Crystal & Symmetry & System & Functional & Result \\
\hline
K$_{4}$RuSn$_{4}$ & P4/mcc & - & r²SCAN & ΔE$_{f}$ -0.17 eV per atom \\
Sr$_{2}$RhCd & P2$_{1}$/m & (10$\bar{1}$)-oriented surface & r²SCAN & surface energy 0.35 J/m² \\
Se8S & P2/c & temperature: 600, bands: hse06, carriers: electrons, doping: 19 & r²SCAN's bands fitted to HSE06's (with spin-orbit coupling) & SOC-included HSE06 gap of the input bands 1.55 eV \\
CaMgSn$_{2}$Te$_{4}$ & P4mm & - & r²SCAN+rVV10 & magnetic moment per atom 0.00 Bohr magnetons per atom \\
Mg$_{4}$B$_{6}$O$_{13}$ & I$\bar{4}$3m & - & HSE06 & computed energy gap 6.74 eV \\
Mg2GeO4 & Fd-3m & temperature: 300 & HSE06 & BTE-calculated κ$_{latt}$ in the direction of easiest heat flow at 300 K (DFT-HSE06) 31.52 W/m·K; HSE06-BTE average κ$_{lat}$ at 300 K with no isotope scattering 32.73 W/m·K; τ$_{4ph}$⁻¹/τ$_{tot}$⁻¹ for heat-carrying phonons at T = 300 K (HSE06, Boltzmann equation) 2.5 %; Λ at κ$_{cum}$/κ$_{L}$ = 0.5 (HSE06 phonon BTE, 300 K) 115.4 nm; κ$_{L}$ along a at 300 K (HSE06, BTE) 31.52 W/m·K; BTE-calculated LTC along the b axis at 300 K using HSE06 31.52 W/m·K \\
BiSb$_{2}$As & R3m & - & r²SCAN+rVV10 & mass density 7.42 g/cm3; signed distance to the hull of all other phases (positive above) 57 meV per atom; cohesive energy of the solid 2.77 eV per atom; electronic DOS g(E$_{F}$) 0.10 per eV per atom \\
AuAt & F$\bar{4}$3m & - & r²SCAN+rVV10 & shear modulus 3 GPa; elastic modulus (E) 10 GPa \\
Gd$_{3}$Au$_{5}$O$_{12}$ & P$\bar{1}$ & - & HSE06, on the structure from r²SCAN, of the electrons alone, at long wavelengths & birefringence Δn calculated with HSE06 0.195; n$_{HSE06}$ 2.340 \\
Cd3In2Si2P4S4 & P-4 & - & r²SCAN & mass density 4.12 g/cm3; signed distance to the hull of all other phases (positive above) 21 meV per atom; cohesive energy of the solid 3.38 eV per atom \\
HgBe$_{4}$I$_{10}$ & C2/m & - & DD-RSH-CAM with spin-orbit coupling & computed minimum direct energy gap less the fundamental gap with the dielectric-dependent range-separated hybrid DD-RSH-CAM 0.31 eV \\
BeGa$_{2}$O$_{4}$ & Pnma & (210)-oriented surface & r²SCAN & surface energy 1.06 J/m² \\